Computed values

crystal; space group; theory; result
In2HfF6; #164; r2SCAN+rVV10; calculated least direct gap 3.88 eV
LiNbF6; #225; DFT-r2SCAN; energy of formation -3.38 eV per atom
AgHg2Te2I; Imm2; HSE06 with spin-orbit coupling; "Rashba coefficient of the valence edge in HSE06 0.49 eV Å; overall share of the conduction edge's spins on one axis in HSE06 56 %; excess of the least direct gap over the band gap with spin-orbit coupling in HSE06 0.00 eV; overall share of the valence edge's spins on one axis in HSE06 92 %; valley splitting of the valence edge in HSE06 0.000 meV"
NaSnBr3; #173; r2SCAN+rVV10; energy of formation -1.17 eV per atom